DFT results

PET-OMAD-S (machine-learned potential) gives Al3SbTe2 (I4/mmm) a volume of 23.6 Å³/atom.

r2SCAN meta-GGA predicts that HfRuGe (P-6m2) has a lattice constant a of 4.290 Å, a lattice constant c of 3.108 Å, a density of 11.80 g/cm³, a mean distance to the nearest neighbour of 2.626 Å and a mean distance from Ge to its 3 nearest neighbours of 2.477 Å.

DFT (PBEsol) gives Mg4RhAu2Ag (R-3m) a volume of 16.5 Å³/atom.

MACE-MPA-0 (machine-learned potential) gives Cs3RbSn4Bi2Sb2 (Pm) (2 + 2 superlattice) a bulk modulus of 17 GPa.